compound; space group; system; functional; valence band maximum below the vacuum level [eV]
Tl2O; R-3m; sheet, 2 layers; r²SCAN+D3(BJ); 4.92